crystal & space group & functional & remark & net spin moment [μ_B/atom] \\
\hline
Al2TeSe2 & I41md & r2SCAN & - & 0.0 \\
Mg2VF6 & P42/mnm & r2SCAN+U & the magnetic order is undecided & 0.3 \\
hexagonal SnTaS$_2$ & P6$_3$/mmc, No. 194 & r2SCAN & - & 0.0 \\
triclinic LiAg$_4$F$_7$ & P1, No. 1 & r2SCAN & - & 0.0 \\
tetragonal Ca$_8$Y & I4/mmm, No. 139 & r2SCAN & - & 0.0 \\
rhombohedral GaAlO$_3$ & R32, No. 155 & r2SCAN & - & 0.0 \\
orthorhombic terbium(III) selenide & Pnma, No. 62 & HSE06+D3 & 4f moments left out & 0.0 \\
ZrTi2 & P6/mmm & r2SCAN & - & 0.0 \\